First-principles data

PET-OMat-S (machine-learned potential) predicts that SrCa3Pt2Pd (R-3m) (R-3m order with 50% unlike pairs) has a configurational energy relative to the ordered R3m structure containing 50% unlike pairs of 0.084 meV/atom.

rev-vdW-DF2 gives ordered Ga0.75Al0.25Se0.625S0.375 (P3m1) (-1.5% (0001) biaxial strain) a conduction-band effective mass of 0.68 m₀.

PBEsol+DMFT predicts that iron bismuth oxide (FeBi6O12) (R-3) has a computed band gap of 0.00 eV.

rVV10 predicts that C3H6S (P21/c) (at 3 GPa) has a volumetric strain of -15.95 %.

PET-OMAD-S+D3(BJ) (machine-learned potential) gives Sr2CaBr6 (C2/m) (+0.75% uniaxial strain along [001]) a ΔE vs. the undeformed cell of 0.177 meV/atom and a uniaxial stress (tension positive) of 0.245 GPa.

DFT (PBEsol) predicts that ZrAg5 (P4/mmm) has a mean atomic volume of 17.4 Å³ per atom.

DFT-LDA gives InGaPAs (Pmm2) a computed direct band gap of 0.225 eV.

MACE-MPA-0+D3(BJ) (machine-learned potential) predicts that C3H3BrN2Se3 (P21/m) (remark: doubtful: it relaxed to a cell whose proportions differ from the given one's by over 8%) has a lowest Γ-point phonon frequency excluding acoustic modes (imaginary reported as negative) of 22.98 1/cm.